Calculated properties

1. Ba:HfO2 in the non-polar Pbcn phase, with Ba on 3.12% of cation sites and compensating V_O on 1.56% of O sites, Hf31BaO63 SQS supercell, one configuration, matched to the polar phase's (001) plane at -2% biaxial strain, own lowest-energy orientation: r2SCAN+rVV10 effective coordination number of Ba 6.1, mean bond length of Ba 2.578 Å, effective coordination number of Hf 5.7, mean bond length of Hf 2.072 Å, effective coordination number of O 2.8, mean bond length of O 2.073 Å
2. amorphous In-Ga-Zn-O (In:Ga:Zn = 2:1:1), O atom (bonded to 3 In and 1 Ga; 3.90 Å from the defect) at interstitial H (charge -1; as a hydroxyl; nearest metals In at 2.6 Å, In at 2.7 Å, Zn at 2.8 Å, Ga at 2.8 Å and Zn at 3.2 Å): HSE06 on r2SCAN geometries (remark: such values missed their lab check; a learned potential made the glass; it may ionize in a larger cell; metals trap two of the electrons, and in HSE06 such forms are almost never as stable as charge +1) quadrupole coupling C_Q of ¹⁷O 1.84 MHz
3. Si-I, Zn-Zn pair (ZnSi–ZnSi), charge +1, spin 1/2, about C2h symmetry, nucleus: Si with 4 Si at 2.35 to 2.36 Å, 3.79 Å from the atom with the most spin, mean of 4 alike: DD-PBE0 on HSE06 geometries (remark: probably depends on the cell's size; sensitive to the k-mesh; the isotropic part lacks core polarization) isotropic ²⁹Si hyperfine coupling a -3.21 MHz, axial ²⁹Si hyperfine coupling b (A∥ = a + 2b) -2.70 MHz
4. reaction Sc(Me-amd)Cp2* + H* → Sc(Me-amd)(Cp)* + CpH* on Al/Sc-terminated Al3Sc(111), Me-amd: N,N'-dimethylacetamidinate: RPBE//rev-vdW-DF2 (remark: the path may rise further; only an estimate, as no saddle converged) activation barrier from the separately adsorbed reactants 1.45 eV